DFT results

| crystal | symmetry | case | method | remark | substitution energy [eV] |
|---|---|---|---|---|---|
| SnS₂ | R3̄m, no. 166 | point defect W_Sn (site 1 of 2), 1/12 substitution | r²SCAN+rVV10 | doubtful | 0.5 |
| BaSb2Al2O7 | R32 | Ga substituting for Al, 1 in 8 | PET-OMat-S+D3(BJ) (machine-learned potential) | - | 3.0 |
| Sc₃GaAl₂N₆ | P3m1, no. 156 | point defect P_N (site 6 of 6), 1/18 substitution | rVV10 | doubtful: it includes the strain energy of another functional's geometry | 1.6 |
| D022 VAl3 | I4/mmm | Sc substituting for V, 1 in 9 | MS-PBEl | - | 0.4 |
| Chevrel-phase Mo₃Te₄ | - | point defect Cu_Mo, 1/12 substitution | GGA-PBEsol | - | 1.1 |
| Pt2In3 | P-3m1 | Na substituting for In (6-fold site), 1 in 18 | r²SCAN+rVV10 | doubtful | 0.4 |
| RbKCa₂Sb₂ | P4mm, no. 99 | point defect Ba_Rb, 1/4 substitution | GGA-PBEsol | - | 0.0 |
| Sr₃Al₂As₄ | C2/c, no. 15 | point defect Ga_Al, 1/8 substitution | GGA-PBEsol | - | 0.4 |